DFT results

At the MACE-MPA-0 (machine-learned potential) level, a neutral Fe-on-Ir antisite in Hf2FeIr in P4/mmm (32-atom cell, from the pure elements) shows a defect formation energy of 1.1 eV.
According to DFT-LDA, a neutral Ru vacancy (next to 8 Al, 1 Ni and 5 Ru) in Ru2NiCuAl2 in P4mm (24-atom cell, from the pure elements) (remark: doubtful: it includes the strain energy of another functional's geometry) has a defect formation energy of 1.3 eV.
According to r2SCAN+D3(BJ), a neutral S vacancy (V$_{\mathrm{S}}$) (site 5 of 6) in Zn$_3$Cd$_5$S$_6$Te$_2$ in R3m, No. 160 (48-atom cell, μ$_i$ = μ$_i$(pure element)) (remark: doubtful: it includes the strain energy of another functional's geometry) has a defect formation energy of 3.1 eV.
At the PBEsol+D3(BJ) level, a neutral Sb-on-Pb antisite (next to 3 Sb) in K2Pb2AsSb in P3m1 (24-atom cell, from the pure elements) (remark: doubtful: it includes the strain energy of another functional's geometry) shows a defect formation energy of 0.3 eV.
At the PET-OMAD-S (machine-learned potential) level, a neutral Si-on-Ni antisite (Si$_{\mathrm{Ni}}$) in MnP-type nickel monosilicide (32-atom host supercell, Si-rich regime) shows a defect formation energy of 1.2 eV.
According to DFT-LDA, a neutral Na vacancy (V$_{\mathrm{Na}}$) in Be$_4$NaAs$_3$ in R$\bar{3}$m, No. 166 (32-atom cell, μ$_i$ = μ$_i$(pure element)) (remark: doubtful: it includes the strain energy of another functional's geometry) has a defect formation energy of 1.8 eV.
At the r²SCAN level, a neutral Al vacancy (V$_{\mathrm{Al}}$) (site 1 of 2) in Al$_4$NiRh$_2$Ru in Amm2, No. 38 (32-atom cell, μ$_i$ = μ$_i$(pure element)) shows a defect formation energy of 2.8 eV.
According to r²SCAN, a neutral O vacancy (V$_{\mathrm{O}}$) in Zr$_6$NO$_2$ in Pnnm, No. 58 (36-atom cell, μ$_i$ = μ$_i$(pure element)) has a defect formation energy of 5.8 eV.
According to HSE, a neutral H interstitial in CdSn7O8 in Pmm2 (32-atom cell, from the pure elements) (remark: doubtful: it includes the strain energy of another functional's geometry) has a defect formation energy of 0.1 eV.
At the GGA-PBEsol level, a neutral Zn vacancy in ScPtZn in P31m (27-atom cell, from the pure elements) shows a defect formation energy of 1.5 eV.
According to optB88-vdW, a neutral Au vacancy (V$_{\mathrm{Au}}$) (next to 3 In and 6 Sc) in InAuSc in P$\bar{6}$2m, No. 189 (27-atom cell, μ$_i$ = μ$_i$(pure element)) (remark: doubtful: it includes the strain energy of another functional's geometry) has a defect formation energy of 2.0 eV.
According to GGA-PBEsol, a neutral Tl vacancy (V$_{\mathrm{Tl}}$) in TiTl$_2$LiCl$_6$ in R$\bar{3}$, No. 148 (40-atom cell, μ$_i$ = μ$_i$(pure element)) has a defect formation energy of 0.5 eV.
At the PET-OMAD-S (machine-learned potential) level, a neutral As self-interstitial (As$_{\mathrm{i}}$) in ordered GaP$_{0.25}$As$_{0.75}$ in Pm, No. 6 (32-atom cell, μ$_i$ = μ$_i$(pure element)) shows a defect formation energy of 3.3 eV.
At the r²SCAN level, a neutral Co vacancy (V$_{\mathrm{Co}}$) (site 1 of 4) in Co$_8$MoNb$_2$Ta in Cm, No. 8 (36-atom cell, μ$_i$ = μ$_i$(pure element)) shows a defect formation energy of 2.2 eV.
At the PET-OMat-S (machine-learned potential) level, a neutral Ni vacancy in VMnIrNi in Pmmm (32-atom cell, from the pure elements) shows a defect formation energy of 2.6 eV.
According to GGA-PBEsol, a neutral As vacancy (V$_{\mathrm{As}}$) in InTa$_4$C$_2$As in P$\bar{6}$m2, No. 187 (32-atom cell, μ$_i$ = μ$_i$(pure element)) has a defect formation energy of 2.2 eV.